First-principles data

C40 TaSi2 was studied in r²SCAN, where its Im ε_inter at ħω = 3 eV equals 23 and its Im ε_inter at ħω = 5 eV equals 19.
Within r²SCAN, Sc2ZrGa3 in Cmmm, #65 is found to have a mean Bader charge on scandium atoms of 1.35 e, a mean Bader charge on zirconium atoms of 1.02 e and a mean Bader charge on gallium atoms of -1.24 e.
Within r²SCAN+rVV10, CuInZrTe2Se in Cmcm, #63 is found to have a modulus of rigidity (G) of 28.5 GPa, a Young modulus of 69.5 GPa, a Poisson coefficient of 0.22, a crystallographic density Dx of 6.63 g/cm^3, an inverse volume compressibility of 40.6 GPa and a Ranganathan–Ostoja-Starzewski anisotropy index of 0.43.
WAlGe in P3212, #153 was studied in r²SCAN, where its average atomic basin volume of tungsten from Bader analysis equals 20.9 Å³, its average atomic basin volume of aluminum from Bader analysis equals 6.4 Å³ and its average atomic basin volume of germanium from Bader analysis equals 17.4 Å³.
Within r²SCAN+SOC, ZrFe4In in F-43m is found to have a spin part of the magnetisation of 1.16 T.
Within r²SCAN, SrCu2Al5 in Immm, #71 is found to have a modulus of rigidity (G) of 62.8 GPa, a Young modulus of 150 GPa, a Poisson coefficient of 0.20, a crystallographic density Dx of 4.07 g/cm^3, an inverse volume compressibility of 82.0 GPa and a Ranganathan–Ostoja-Starzewski anisotropy index of 0.06.
CrAu7 in Fm-3m was studied in r²SCAN, where its Fermi-level density of states g(EF) in the presence of SOC equals 0.26 per eV per atom.
Y4Se7S in P1, #1 was studied in r²SCAN, where its formation energy per atom equals -1.83 eV per atom.